{"compound": "NiPt6Sb", "space_group": "Fmmm", "method": "DFT-r2SCAN", "electrons per atom (filled shells, Sb 5p)": 3.2, "band centre from the Fermi level (filled shells, Sb 5p) [eV]": -5.77}
{"compound": "RbH3As4O12", "space_group": "P1, triclinic", "method": "DFT-r2SCAN", "electrons per atom (filled shells, Rb 4p)": 6.0, "band centre from the valence band top (filled shells, Rb 4p) [eV]": -7.36, "electrons per atom (filled shells, H 1s)": 0.3, "band centre from the valence band top (filled shells, H 1s) [eV]": -6.16, "electrons per atom (filled shells, As 4s)": 0.6, "band centre from the valence band top (filled shells, As 4s) [eV]": -9.40}
{"compound": "Sr(OH)I", "space_group": "C2/m", "method": "DFT-r2SCAN", "electrons per atom (filled shells, O 2p)": 5.2, "band centre from the valence band top (filled shells, O 2p) [eV]": -2.41, "electrons per atom (filled shells, H 1s)": 0.3, "band centre from the valence band top (filled shells, H 1s) [eV]": -5.12, "electrons per atom (filled shells, I 5p)": 5.7, "band centre from the valence band top (filled shells, I 5p) [eV]": -0.97}
{"compound": "C17H15N2O2", "space_group": "Cc, monoclinic", "method": "r2SCAN+rVV10", "electrons per atom (filled shells, C 2p)": 2.8, "band centre from the valence band top (filled shells, C 2p) [eV]": -5.90, "electrons per atom (filled shells, H 1s)": 0.7, "band centre from the valence band top (filled shells, H 1s) [eV]": -7.02, "electrons per atom (filled shells, O 2p)": 4.3, "band centre from the valence band top (filled shells, O 2p) [eV]": -4.79}
{"compound": "YMn4Ga8", "space_group": "I4/mmm, tetragonal", "method": "DFT-r2SCAN", "electrons per atom (filled shells, Y 4d)": 2.2, "band centre from the Fermi level (filled shells, Y 4d) [eV]": -2.71, "electrons per atom (filled shells, Mn 3d)": 5.7, "band centre from the Fermi level (filled shells, Mn 3d) [eV]": -2.71, "electrons per atom (filled shells, Ga 4s)": 1.1, "band centre from the Fermi level (filled shells, Ga 4s) [eV]": -6.81}
{"compound": "luzonite-type In0.75Ga0.25As", "space_group": "P-43m, cubic", "method": "r2SCAN+rVV10", "electrons per atom (filled shells, In 5s)": 1.0, "band centre from the valence band top (filled shells, In 5s) [eV]": -5.88, "electrons per atom (filled shells, In 5p)": 1.7, "electrons per atom (filled shells, Ga 4s)": 1.1, "band centre from the valence band top (filled shells, Ga 4s) [eV]": -6.95, "electrons per atom (filled shells, Ga 4p)": 1.8}
{"compound": "TiTe2", "space_group": "P6_3mc, hexagonal", "method": "r2SCAN+rVV10", "electrons per atom (filled shells, Ti 3d)": 2.8, "band centre from the Fermi level (filled shells, Ti 3d) [eV]": -2.37, "electrons per atom (filled shells, Te 5s)": 1.8, "band centre from the Fermi level (filled shells, Te 5s) [eV]": -11.19, "electrons per atom (filled shells, Te 5p)": 4.4, "band centre from the Fermi level (filled shells, Te 5p) [eV]": -2.80}
{"compound": "Y2Mo4Ga3C3", "space_group": "C2/c", "method": "DFT-r2SCAN", "electrons per atom (filled shells, Y 4d)": 2.1, "band centre from the Fermi level (filled shells, Y 4d) [eV]": -2.92, "electrons per atom (filled shells, Mo 4d)": 5.1, "band centre from the Fermi level (filled shells, Mo 4d) [eV]": -3.21, "electrons per atom (filled shells, Ga 4s)": 1.0, "band centre from the Fermi level (filled shells, Ga 4s) [eV]": -6.95}
{"compound": "Rb2NaTaS4", "space_group": "P-1", "method": "r2SCAN+rVV10", "electrons per atom (filled shells, Rb 4p)": 6.0, "band centre from the valence band top (filled shells, Rb 4p) [eV]": -10.05, "electrons per atom (filled shells, Ta 5d)": 3.6, "electrons per atom (filled shells, S 3p)": 4.9, "band centre from the valence band top (filled shells, S 3p) [eV]": -1.63}
{"compound": "MgV2(PO4)2(OH)2", "space_group": "P-1, triclinic", "method": "r2SCAN+U", "electrons per atom (filled shells, O 2p)": 5.1, "band centre from the valence band top (filled shells, O 2p) [eV]": -4.51}
{"compound": "LaCu4Al", "space_group": "Cmmm", "method": "DFT-r2SCAN", "electrons per atom (filled shells, La 5d)": 2.6, "band centre from the Fermi level (filled shells, La 5d) [eV]": -2.39, "electrons per atom (filled shells, La 4f)": 0.2, "band centre from the Fermi level (filled shells, La 4f) [eV]": -2.25, "electrons per atom (filled shells, Cu 3d)": 9.7, "band centre from the Fermi level (filled shells, Cu 3d) [eV]": -3.15}
{"compound": "Ti5Nb5As6", "space_group": "Amm2, orthorhombic", "method": "DFT-r2SCAN", "electrons per atom (filled shells, As 4p)": 3.7, "band centre from the Fermi level (filled shells, As 4p) [eV]": -4.68}
{"compound": "Ca2ScZrBi4", "space_group": "P2/m, monoclinic", "method": "r2SCAN+rVV10", "electrons per atom (filled shells, Bi 6p)": 4.2, "band centre from the Fermi level (filled shells, Bi 6p) [eV]": -1.80}
{"compound": "Na2S2O6", "space_group": "P-31m", "method": "DFT-r2SCAN", "electrons per atom (filled shells, S 3p)": 1.7, "band centre from the valence band top (filled shells, S 3p) [eV]": -6.47, "electrons per atom (filled shells, O 2p)": 4.9, "band centre from the valence band top (filled shells, O 2p) [eV]": -2.87}
{"compound": "Ba3Pd8Pt", "space_group": "R-3m, rhombohedral", "method": "DFT-r2SCAN", "electrons per atom (filled shells, Ba 5p)": 5.9, "band centre from the Fermi level (filled shells, Ba 5p) [eV]": -13.13, "electrons per atom (filled shells, Pd 4d)": 9.4, "band centre from the Fermi level (filled shells, Pd 4d) [eV]": -2.30, "electrons per atom (filled shells, Pt 5d)": 9.2, "band centre from the Fermi level (filled shells, Pt 5d) [eV]": -2.63}
{"compound": "Ca2InBiSb", "space_group": "P2_1/m, monoclinic", "method": "r2SCAN+rVV10", "electrons per atom (filled shells, In 5s)": 1.3, "band centre from the Fermi level (filled shells, In 5s) [eV]": -5.78, "electrons per atom (filled shells, In 5p)": 2.2, "electrons per atom (filled shells, Bi 6s)": 1.8, "band centre from the Fermi level (filled shells, Bi 6s) [eV]": -10.83, "electrons per atom (filled shells, Bi 6p)": 3.9}
{"compound": "CeGa2Al2", "space_group": "I4/mmm, tetragonal", "method": "DFT-r2SCAN", "electrons per atom (filled shells, Ce 5d)": 2.2, "band centre from the Fermi level (filled shells, Ce 5d) [eV]": -2.50, "electrons per atom (filled shells, Ce 4f)": 1.2, "band centre from the Fermi level (filled shells, Ce 4f) [eV]": -0.31, "electrons per atom (filled shells, Ga 4s)": 1.0, "band centre from the Fermi level (filled shells, Ga 4s) [eV]": -7.09}
{"compound": "Cr2FeRh9", "space_group": "P4/mmm, tetragonal", "method": "DFT-r2SCAN", "electrons per atom (filled shells, Cr 3d)": 4.8, "band centre from the Fermi level (filled shells, Cr 3d) [eV]": -2.30, "electrons per atom (filled shells, Fe 3d)": 6.4, "band centre from the Fermi level (filled shells, Fe 3d) [eV]": -3.54, "electrons per atom (filled shells, Rh 4d)": 8.2, "band centre from the Fermi level (filled shells, Rh 4d) [eV]": -3.02}
{"compound": "LiGeBO4", "space_group": "I-4, tetragonal", "method": "DFT-r2SCAN", "electrons per atom (filled shells, O 2p)": 5.0, "band centre from the valence band top (filled shells, O 2p) [eV]": -2.42}
{"compound": "Pd8Cu2Se", "space_group": "Immm, orthorhombic", "method": "DFT-r2SCAN", "electrons per atom (filled shells, Pd 4d)": 9.3, "band centre from the Fermi level (filled shells, Pd 4d) [eV]": -2.55, "electrons per atom (filled shells, Cu 3d)": 9.8, "band centre from the Fermi level (filled shells, Cu 3d) [eV]": -1.85, "electrons per atom (filled shells, Se 4p)": 4.0, "band centre from the Fermi level (filled shells, Se 4p) [eV]": -6.00}
{"compound": "Ba2CuCr2F14", "space_group": "C2/c, monoclinic", "method": "r2SCAN+U", "electrons per atom (filled shells, Ba 5p)": 6.0, "band centre from the valence band top (filled shells, Ba 5p) [eV]": -9.65, "electrons per atom (filled shells, Cu 3d)": 9.1, "band centre from the valence band top (filled shells, Cu 3d) [eV]": -2.33, "electrons per atom (filled shells, Cr 3d)": 3.7, "band centre from the valence band top (filled shells, Cr 3d) [eV]": -3.31}
{"compound": "Cd4ZnSe5", "space_group": "R3m", "method": "r2SCAN+rVV10", "electrons per atom (filled shells, Cd 4d)": 10, "band centre from the valence band top (filled shells, Cd 4d) [eV]": -7.91, "electrons per atom (filled shells, Zn 3d)": 10, "band centre from the valence band top (filled shells, Zn 3d) [eV]": -6.40, "electrons per atom (filled shells, Se 4p)": 5.2, "band centre from the valence band top (filled shells, Se 4p) [eV]": -2.14}
{"compound": "Sr3Al4", "space_group": "Immm, orthorhombic", "method": "DFT-r2SCAN", "electrons per atom (filled shells, Al 3p)": 2.8, "band centre from the Fermi level (filled shells, Al 3p) [eV]": -1.51}
{"compound": "Mg3Hf5", "space_group": "Pmm2", "method": "DFT-r2SCAN", "electrons per atom (filled shells, Hf 5d)": 3.2, "band centre from the Fermi level (filled shells, Hf 5d) [eV]": -1.63}